With hybrid DFT (HSE06), we obtain for a neutral Sb-on-Cd antisite in a sheet of Cd2SbPS6 (30-atom cell) (remark: doubtful) a total spin magnetic moment of the cell of 1 Bohr magnetons.
With r²SCAN+D3(BJ), we obtain for a neutral tin-on-titanium antisite defect in monoclinic TiSnSe$_2$Te$_2$ (Pm, no. 6) (24-atom cell) a density of states within about 0.4 eV of the Fermi energy of 0.338 states/eV per atom.
Calculations on rhombohedral Mg$_3$CdPb$_2$O$_8$ (R$\bar{3}$m, no. 166) with MACE-MPA-0 (machine-learned potential) yield a Voigt–Reuss–Hill shear modulus of 46.03 GPa, a VRH Young's modulus of 122.3 GPa, a maximum zone-centre phonon frequency ω$_{max}$ of the modelled cell of 554.8 cm⁻¹, a mixing energy relative to Cd$_2$PbO$_4$ and Mg$_2$PbO$_4$ in the Fd$\bar{3}$m structure of 22.68 meV per atom, a Poisson's ratio (Hill) of 0.328 and a polycrystalline longitudinal sound velocity of 5.227 km/s.
With PET-OMAD-S (machine-learned potential), we obtain for the (11-20) surface of YSc (P-6m2) (13.8 Å film) a surface energy σ of 1.07 J m-2.
Calculations on the (010) surface of Ge2N2O (Cmc21) (5.8 Å film) with DFT-LDA yield an IP of 6.71 eV.
Calculations on the (11-20) surface of CsCrS2 (R-3m) (7.3 Å film) with hybrid DFT (HSE06) yield an E$_{vac}$ − E$_{CBM}$ of 2.23 eV.
With rev-vdW-DF2, we obtain for a neutral phosphorus-on-arsenic antisite defect (next to 4 Al) in trigonal GaAl$_2$PAs$_2$ (P3m1, no. 156) (24-atom cell, from the pure elements) (remark: doubtful: it includes the strain energy of another functional's geometry) an energy of formation of -0.29 eV.
With DFT (PBEsol), we obtain for rhombohedral PbCdTe$_2$ (R$\bar{3}$m, no. 166) a formation energy per atom of -0.30 eV/atom.